First-principles data

| formula | space group | system | functional | remark | result |
|---|---|---|---|---|---|
| titanium monoaluminide | P4/nmm, no. 129 | +3% uniaxial strain along [110] | r²SCAN | doubtful | energy relative to the unstrained structure 3.137 meV/atom |
| ordered Ga₀.₅Al₀.₅As | P3m1, no. 156 | -2.4% biaxial strain in the (0001) plane, other dimensions held | GGA-PBEsol | - | energy relative to the unstrained structure 15.72 meV/atom; mean in-plane stress σ_∥ (positive = tensile) -4.771 GPa |
| stannic oxide | C2, no. 5 | +1% biaxial strain in the (001) plane | PET-OMAD-S (machine-learned potential) | - | energy relative to the unstrained structure 0.456 meV/atom; mean in-plane stress σ_∥ (positive = tensile) 0.297 GPa |
| ordered In₀.₄Ga₀.₆P₀.₄As₀.₆ | Cm, no. 8 | +0.5% biaxial strain in the (010) plane | MACE-MPA-0 (machine-learned potential) | - | energy relative to the unstrained structure 0.482 meV/atom; mean in-plane stress σ_∥ (positive = tensile) 0.620 GPa |
| In₄Ga₂Se₅S | - | 2D sheet, +0.75% biaxial strain in its plane | MACE-MPA-0 (machine-learned potential) | - | energy relative to the unstrained structure 0.936 meV/atom; average in-plane stress σ_2D (+ tensile, − compressive) 0.568 N/m |
| Zn₃PSb | Pmm2, no. 25 | -1.2% biaxial strain in the (001) plane | MACE-MPA-0 (machine-learned potential) | - | energy relative to the unstrained structure 1.024 meV/atom; mean in-plane stress σ_∥ (positive = tensile) -0.636 GPa |
| HfCo2Si | P4/mmm | +0.5% uniaxial strain along [110] | CHGNet 0.3.0 (machine-learned potential) | doubtful: it relaxed to a cell whose proportions differ from the given one's by over 8% | energy relative to the unstrained structure 0.114 meV/atom; uniaxial stress (tension positive) 0.552 GPa |
| CoZrP₂ | P4/nmm, no. 129 | +1% uniaxial strain along [001] | MACE-MPA-0 (machine-learned potential) | - | energy relative to the unstrained structure 0.622 meV/atom; uniaxial stress (tension positive) 1.446 GPa |
| MgI2 | - | sheet, +1.6% uniaxial strain in its plane, at right angles to a shortest lattice vector, other dimensions held | GGA-PBEsol | - | energy relative to the unstrained structure 1.125 meV/atom; uniaxial stress as force per unit width (positive for tension) 0.472 N/m |
| ordered Hf₀.₅Zr₀.₅NbO₄ | Pmm2, no. 25 | -0.5% biaxial strain in the (001) plane | GGA-PBEsol | - | energy relative to the unstrained structure 1.008 meV/atom; mean in-plane stress σ_∥ (positive = tensile) -2.828 GPa |
| Cu₃Zn₂ | R3̄m, no. 166 | +1.5% biaxial strain in the (0001) plane | PET-OMAD-S (machine-learned potential) | - | energy relative to the unstrained structure 3.577 meV/atom; mean in-plane stress σ_∥ (positive = tensile) 2.940 GPa |
| GaAlNP | Pmc2₁, no. 26 | -0.75% biaxial strain in the (001) plane | GGA-PBEsol | - | energy relative to the unstrained structure 1.419 meV/atom; mean in-plane stress σ_∥ (positive = tensile) -1.966 GPa |
| SnPtS₂Se₂ | Pm, no. 6 | +4.5% biaxial strain in the (001) plane, other dimensions held | PET-OMAD-S+D3(BJ) (machine-learned potential) | doubtful: it relaxed to a cell whose proportions differ from the given one's by over 8% | energy relative to the unstrained structure 48.97 meV/atom; mean in-plane stress σ_∥ (positive = tensile) 8.092 GPa |
| ordered Ga₁.₅Al₀.₅O₃ | Cm, no. 8 | +3% biaxial strain in the (001) plane, other dimensions held | GFN1-xTB (tight binding) | - | energy relative to the unstrained structure 16.98 meV/atom; mean in-plane stress σ_∥ (positive = tensile) 7.703 GPa |
| Ba₂TiSnO₆ | P4mm, no. 99 | +1.5% uniaxial strain along [110] | rigid-ion Morse (force field) | doubtful | energy relative to the unstrained structure 1.509 meV/atom; uniaxial stress (tension positive) 2.364 GPa |
| KLaZrTiO₆ | I4̄, no. 82 | +3% biaxial strain in the (001) plane | r²SCAN | - | energy relative to the unstrained structure 20.72 meV/atom; mean in-plane stress σ_∥ (positive = tensile) 8.509 GPa |
| rubidium bromide | Pm3̄m, no. 221 | +2% biaxial strain in the (001) plane | PBEsol+D3(BJ) | - | energy relative to the unstrained structure 3.457 meV/atom; mean in-plane stress σ_∥ (positive = tensile) 0.896 GPa |
| Sn₂MgO₃ | P4/nmm, no. 129 | -0.75% biaxial strain in the (001) plane | rev-vdW-DF2 | - | energy relative to the unstrained structure 1.387 meV/atom; mean in-plane stress σ_∥ (positive = tensile) -1.546 GPa |
| 2H-Si₀.₅Ge₀.₅ | - | -0.8% biaxial strain in the (0001) plane | PET-OMat-S (machine-learned potential) | - | energy relative to the unstrained structure 1.588 meV/atom; mean in-plane stress σ_∥ (positive = tensile) -1.484 GPa |
| ordered Mg₀.₅Zn₀.₅O | R3m, no. 160 | +2.4% biaxial strain in the (0001) plane, other dimensions held | RPBE | - | energy relative to the unstrained structure 11.53 meV/atom; mean in-plane stress σ_∥ (positive = tensile) 5.964 GPa |
| LaAlSi | I4₁md, no. 109 | +1% biaxial strain in the (001) plane | PET-OMat-S (machine-learned potential) | - | energy relative to the unstrained structure 1.860 meV/atom; mean in-plane stress σ_∥ (positive = tensile) 1.284 GPa |
| vacancy-ordered double perovskite cesium hexachlorostannate(IV) | Fm3̄m, no. 225 | -3% biaxial strain in the (110) plane | GGA-PBE | - | energy relative to the unstrained structure 3.277 meV/atom; mean in-plane stress σ_∥ (positive = tensile) -0.525 GPa |
| ordered Cd₀.₂Hg₀.₈Te | I4̄m2, no. 119 | -0.75% biaxial strain in the (100) plane | Stillinger-Weber (force field) | - | energy relative to the unstrained structure 0.794 meV/atom; mean in-plane stress σ_∥ (positive = tensile) -0.502 GPa |
| Ti₃Fe₅ | Im3̄m, no. 229 | -2% biaxial strain in the (001) plane | SevenNet-0 (machine-learned potential) | - | energy relative to the unstrained structure 6.952 meV/atom; mean in-plane stress σ_∥ (positive = tensile) -4.260 GPa |
| 19H-carborundum | - | +1% biaxial strain in the (10-10) plane | Vashishta (force field) | - | energy relative to the unstrained structure 2.896 meV/atom; mean in-plane stress σ_∥ (positive = tensile) 4.356 GPa |
| ordered Sn₀.₁₂₅Si₀.₈₇₅ | P2₁/m, no. 11 | +1.6% uniaxial strain along [001], other dimensions held | MACE-MPA-0 (machine-learned potential) | - | energy relative to the unstrained structure 2.579 meV/atom; uniaxial stress (tension positive) 2.319 GPa |
| molybdenum digermanide | Pnma, no. 62 | +3.6% uniaxial strain along [100], other dimensions held | PET-OMAD-S (machine-learned potential) | - | energy relative to the unstrained structure 15.69 meV/atom; uniaxial stress (tension positive) 8.961 GPa |
| WMoSe4 | - | sheet, +2% biaxial strain in its plane | GFN1-xTB (tight binding) | - | energy relative to the unstrained structure 8.300 meV/atom; average in-plane stress σ_2D (+ tensile, − compressive) 2.017 N/m |
| antiperovskite Ca₃SnO | Pm3̄m, no. 221 | +3.6% shear strain between [001] and [110] | r2SCAN+D3(BJ) | - | energy relative to the unstrained structure 5.121 meV/atom; shearing stress 2.065 GPa |
| ordered Ge₀.₅Si₀.₅O₂ | I4̄, no. 82 | -1.2% biaxial strain in the (110) plane | PET-OMat-S (machine-learned potential) | - | energy relative to the unstrained structure 1.134 meV/atom; mean in-plane stress σ_∥ (positive = tensile) -0.920 GPa |
| zirconium orthosilicate | I4₁/amd, no. 141 | +1.5% uniaxial strain along [001], other dimensions held | GGA-PBEsol | - | energy relative to the unstrained structure 3.159 meV/atom; uniaxial stress (tension positive) 6.593 GPa |
| MgPb₂S₂Se | Immm, no. 71 | -3.6% biaxial strain in the (001) plane | revPBE | - | energy relative to the unstrained structure 21.30 meV/atom; mean in-plane stress σ_∥ (positive = tensile) -3.844 GPa |